formula  case  theory  remark  ²⁷Al isotropic hyperfine coupling constant [MHz]  ²⁷Al anisotropic hyperfine constant b (A∥ = a + 2b) [MHz]
sapphire (Al2O3)  Os_Al center, charge +1, spin 1, about C1 symmetry, nucleus: Al with 6 O at 1.83 to 2.00 Å, 2.87 Å from the atom with the most spin  r2SCAN on HSE06 geometries  not fully relaxed; the isotropic part lacks core polarization  9.66  0.93
AlN  Mg_Al-Ti_Al complex, charge +1, spin 1/2, about Cs symmetry, nucleus: Al with 4 N at 1.89 Å, 2.87 Å from the atom with the most spin  HSE06  rough, as it's sensitive to the k-mesh; the isotropic part lacks core polarization  8.61  0.45